Calculations on In6Si2O7 (P-3) with DFT-r2SCAN yield a magnetic moment of 0.00 μB per atom.